When Nb(CH₃)₃Cl₂* + H* → Nb(CH₃)₃Cl* + HCl* on NbSi₂(101̄2) (Si termination, precovered with 9.8 H per nm²) (surface cell area 1.53 nm²) is calculated with harmonic transition-state theory on r2SCAN+rVV10//rev-vdW-DF2 (remark: the same calculation in rev-vdW-DF2 missed its lab check on clean surfaces' barriers; the layer rearranges into a higher form than its reference, and a lower one may exist; the barrier may be too low, as DFT didn't follow the whole path; DFT didn't follow the whole path; may be too fast, as any rise to the separated fragments isn't counted), the log10 of the site-normalized forward rate constant in s⁻¹ at unit coverages, 200 °C is -5.0, the log10 of the site-normalized forward rate constant in s⁻¹ at unit coverages, 300 °C is -1.7 and the log10 of the site-normalized forward rate constant in s⁻¹ at unit coverages, 400 °C is 0.6. We ran harmonic transition-state theory on rev-vdW-DF2 on Si₂H₆* → SiH₃SiH₂* + H* on Si-terminated HfSi(210) (b < c < a) (remark: this method missed its lab check on barriers; an adsorbate has partly split) and found that its log10(k_f/s⁻¹) at 200 °C is 9.2, its log10(k_f/s⁻¹) at 300 °C is 9.9, its log10(k_f/s⁻¹) at 400 °C is 10.5 and its common logarithm of the rate constant of the back reaction in s⁻¹ per site, at 300 °C and unit coverages is 7.8. When WOCl₄* → WCl₄* + O* on H-precovered, Si-terminated tetragonal WSi₂(112) (7.2 H/nm²) (surface cell area 1.24 nm²) is calculated with harmonic transition-state theory on RPBE//rev-vdW-DF2 (remark: the layer rearranges into a higher form than its reference, and a lower one may exist; DFT didn't follow the whole path; may be too fast, as any rise to the separated fragments isn't counted; the reactant is unbound in this method, so this means little), the log10(k_f/s⁻¹) at 200 °C is 0.2, the log10(k_f/s⁻¹) at 300 °C is 2.5 and the log10(k_f/s⁻¹) at 400 °C is 4.1. When the reaction SiCH3* → CH3* + Si* on Si-terminated Mo5Si3(110) is calculated with harmonic transition-state theory on r2SCAN+rVV10//rev-vdW-DF2 (remark: the same calculation in rev-vdW-DF2 missed its lab check on barriers; a much lower path may exist), the log10(k_f/s⁻¹) at 200 °C is -4.6, the log10(k_f/s⁻¹) at 300 °C is -1.7, the log10(k_f/s⁻¹) at 400 °C is 0.4 and the common logarithm of the rate constant of the back reaction in s⁻¹ per site, at 300 °C and unit coverages is 4.1. We ran harmonic transition-state theory on optB88-vdW//rev-vdW-DF2 on the reaction SiH* → H* + Si* on Si-terminated Mo3Si(110) precovered with 14.8 Si per nm² (surface cell area 1.35 nm²) (remark: the same calculation in rev-vdW-DF2 missed its lab check on clean surfaces' barriers; an adsorbed state may be short-lived; the layer has a lower arrangement that the search missed) and found that its log10(k_f/s⁻¹) at 200 °C is 6.7, its log10(k_f/s⁻¹) at 300 °C is 7.8 and its log10(k_f/s⁻¹) at 400 °C is 8.6. When N₂(a) → 2 N(a) over Ir(100) is calculated with harmonic transition-state theory on RPBE//rev-vdW-DF2, the log10(k_f/s⁻¹) at 200 °C is -4.1, the log10(k_f/s⁻¹) at 300 °C is -1.4, the log10(k_f/s⁻¹) at 400 °C is 0.5, the common logarithm of the rate constant of the back reaction in s⁻¹ per site, at 300 °C and unit coverages is 5.0 and the log10 of the reactive sticking coefficient at 300 °C is -14.6. We ran harmonic transition-state theory on r2SCAN+rVV10//rev-vdW-DF2 on the reaction Si3H8* → SiH3SiH2* + SiH3* on Ru/Si-terminated CsCl-type RuSi(110) precovered with 2.1 tmm per nm² (0.97 nm² cell, tmm: trimethylenemethane) (remark: the same calculation in rev-vdW-DF2 missed its lab check on clean surfaces' barriers; an adsorbate has partly split; it may split as it lands; the barrier may be far too high, as the path may not begin at the reactant's lowest pose; the layer rearranges into a higher form than its reference, and a lower one may exist) and found that its log10(k_f/s⁻¹) at 200 °C is -9.7, its log10(k_f/s⁻¹) at 300 °C is -5.5 and its log10(k_f/s⁻¹) at 400 °C is -2.6. When HCHO* → HCO* + H* on Mo(110) precovered with 2.7 CH₂CHCH₂/nm² (surface cell area 1.12 nm²) is calculated with harmonic transition-state theory on r2SCAN+rVV10//rev-vdW-DF2 (remark: the same calculation in rev-vdW-DF2 missed its lab check on clean surfaces' barriers), the log10(k_f/s⁻¹) at 200 °C is 8.9, the log10(k_f/s⁻¹) at 300 °C is 9.7, the log10(k_f/s⁻¹) at 400 °C is 10.2 and the common logarithm of the rate constant of the back reaction in s⁻¹ per site, at 300 °C and unit coverages is 2.6. When the reaction CH3CC* → CH2CC* + H* on Al/Ru-terminated RuAl(110) is calculated with harmonic transition-state theory on RPBE//rev-vdW-DF2, the log10(k_f/s⁻¹) at 200 °C is 5.6, the log10(k_f/s⁻¹) at 300 °C is 7.0, the log10(k_f/s⁻¹) at 400 °C is 7.9 and the common logarithm of the rate constant of the back reaction in s⁻¹ per site, at 300 °C and unit coverages is 7.7. When the reaction SiH3N(CH3)2* → N(CH3)2* + SiH3* on Si-terminated C54-TiSi2(111) precovered with 10.3 Cl per nm² (1.36 nm² cell) is calculated with harmonic transition-state theory on optB88-vdW//rev-vdW-DF2 (remark: the same calculation in rev-vdW-DF2 missed its lab check on clean surfaces' barriers; the surface itself rearranges; the layer rearranges into a lower form than its reference; it may split as it lands; the layer has a lower arrangement that the search missed; the barrier may be too high, as the path starts above the reactants' lowest state; counts from the reactant's rearranged layer; the top may be too high, as its layer is in a higher form than the reactant's; may include a further rebuilding of the surface; DFT didn't follow the whole path; may be too fast, as any rise to the separated fragments isn't counted), the log10(k_f/s⁻¹) at 200 °C is -18.5, the log10(k_f/s⁻¹) at 300 °C is -13.5 and the log10(k_f/s⁻¹) at 400 °C is -9.9. We ran harmonic transition-state theory on r2SCAN+rVV10//rev-vdW-DF2 on the reaction TiCpCl3* → TiCpCl2* + Cl* on Al-terminated Al3Ti(110) precovered with 7.1 CH3 per nm² (surface cell area 1.4 nm²) (remark: the same calculation in rev-vdW-DF2 missed its lab check on clean surfaces' barriers; an adsorbed state may be short-lived; the layer has a lower arrangement that the search missed; the saddle has no imaginary mode on a rigid slab; the program warned about an electronic state; the search may have missed a lower arrangement of the layer; the layer is metastable; may be too fast, as any rise to the separated fragments isn't counted) and found that its log10(k_f/s⁻¹) at 200 °C is 5.0, its log10(k_f/s⁻¹) at 300 °C is 6.4 and its log10(k_f/s⁻¹) at 400 °C is 7.4. When *CH₃OH → *CH₃O + *H on Ru(0001) predosed with fluorine to 11.8 atoms nm⁻² (surface cell area 1.02 nm²) is calculated with harmonic transition-state theory on r2SCAN+rVV10//rev-vdW-DF2 (remark: the same calculation in rev-vdW-DF2 missed its lab check on clean surfaces' barriers; the barrier may be too high, as the path starts above the reactants' lowest state), the log10(k_f/s⁻¹) at 200 °C is -8.0, the log10(k_f/s⁻¹) at 300 °C is -4.2, the log10(k_f/s⁻¹) at 400 °C is -1.5, the common logarithm of the rate constant of the back reaction in s⁻¹ per site, at 300 °C and unit coverages is 2.7 and the log10 of the reactive sticking coefficient at 300 °C, neglecting site blocking by the layer is -8.7. When the elementary step Ir(CO)* → CO* + Ir* on an Si-terminated IrSi(011) slab (lattice setting b < a < c) carrying 15.3 preadsorbed Si per nm² (surface cell area 1.57 nm²) is calculated with harmonic transition-state theory on RPBE//rev-vdW-DF2 (remark: the surface itself rearranges; the layer rearranges into a lower form than its reference; an adsorbed state may be short-lived; the barrier may be far too high, as the path may not begin at the reactant's lowest pose; the layer is metastable; only an estimate, as no saddle converged), the log10(k_f/s⁻¹) at 200 °C is 2.8, the log10(k_f/s⁻¹) at 300 °C is 4.4 and the log10(k_f/s⁻¹) at 400 °C is 5.5. When the loss of H from cyclo[CH₂CH₂CHCHCH](a) to yield CpH(a) + H(a) on Ni₂Al₃ (Al-terminated (101̄1) surface) is calculated with harmonic transition-state theory on RPBE//rev-vdW-DF2, the log10(k_f/s⁻¹) at 200 °C is 2.0, the log10(k_f/s⁻¹) at 300 °C is 3.9, the log10(k_f/s⁻¹) at 400 °C is 5.4 and the common logarithm of the rate constant of the back reaction in s⁻¹ per site, at 300 °C and unit coverages is 3.0. When ligand release Al(CH₃CH(CH₂)CH₃)Br₂* → AlBr₂* + CH₃CH(CH₂)CH₃* on the Al-terminated D023 ZrAl₃(110) slab is calculated with harmonic transition-state theory on optB88-vdW//rev-vdW-DF2 (remark: the same calculation in rev-vdW-DF2 missed its lab check on barriers), the log10(k_f/s⁻¹) at 200 °C is 7.7, the log10(k_f/s⁻¹) at 300 °C is 8.5, the log10(k_f/s⁻¹) at 400 °C is 9.0, the common logarithm of the rate constant of the back reaction in s⁻¹ per site, at 300 °C and unit coverages is 10.2 and the log10 of the reactive sticking coefficient at 300 °C is 0.0. We ran harmonic transition-state theory on RPBE//rev-vdW-DF2 on the reaction C2* → 2 C* on Al/Cu-terminated η2-CuAl(001) (axes b < c < a) (remark: the surface itself rearranges) and found that its log10(k_f/s⁻¹) at 200 °C is -14.5, its log10(k_f/s⁻¹) at 300 °C is -9.8, its log10(k_f/s⁻¹) at 400 °C is -6.4 and its common logarithm of the rate constant of the back reaction in s⁻¹ per site, at 300 °C and unit coverages is -3.5.